{"compound": "a-InGaZnO (In:Ga:Zn = 4:1:1)", "system": "metal with a share of the trapped electrons at interstitial H (charge -1; with two electrons trapped on metals)", "method": "HSE06 ΔSCF on r2SCAN geometries", "remark": "not checked against measurements; a learned potential made the glass; most sites may ionize in a larger cell; some sites include a lasting rearrangement of the glass; most sites are probably less stable than at charge +1", "site-to-site variation (1σ) in the Zn 2p core-level shift across the 4 sites where the atom in question is Zn [eV]": 0.23}
{"compound": "amorphous In-Zn oxide (In:Zn = 1:1)", "system": "nearest metal to an H on metal at an O vacancy holding one H (charge +1)", "method": "r2SCAN ΔSCF", "remark": "not checked against measurements; a learned potential made the glass; some sites aren't minima in HSE06; some sites include a lasting rearrangement of the glass", "site-to-site variation (1σ) in the Zn 2p core-level shift across the 14 sites where the atom in question is Zn [eV]": 0.22}